tetragonal Tl$_{2}$Zn (space group I4/mcm) was studied in HSE12s+SOC, where its atomic volume equals 25.1 Å^3/atom. Within HSE06, tetragonal RuMoVTa (space group P4mm) is found to have an atomic volume of 14.9 Å^3/atom. MgTiZr2C (space group P4/mmm) was studied in SCAN, where its atomic volume equals 17.9 Å^3/atom. orthorhombic TaCo$_{2}$Si$_{2}$ (space group Fmmm) was studied in SCAN, where its atomic volume equals 12.3 Å^3/atom.